First-principles data

compound & symmetry & system & method & remark & result \\
\hline
monoclinic Ga$_2$Al$_2$As$_3$Sb & #5 & -2% biaxial strain parallel to (001) & HISS & without LO-TO splitting & highest Γ-point phonon frequency 380 1/cm \\
monoclinic TlCu$_3$S$_2$ & #12 & - & r²SCAN+rVV10 & - & calculated band gap E$_g$ 0.5 eV \\
Mg6In2C & P4/mmm & - & MACE-MPA-0 (machine-learned potential) & - & elastic tensor component C$_{44}$ 27.58 GPa; Poisson's ratio (Voigt–Reuss–Hill average) 0.260; longitudinal sound speed in the polycrystalline material 4.762 km/s; polycrystalline shear wave velocity 2.712 km/s; elastic Debye temperature θ$_D$ 329.8 K \\
tetragonal Ga$_3$BP$_4$ & #115 & +0.75% biaxial strain parallel to (001) & MACE-MPA-0+D3(BJ) (machine-learned potential) & - & E$_{strain}$ 0.697 meV atom⁻¹; mean in-plane normal stress in the tension-positive convention 0.841 GPa \\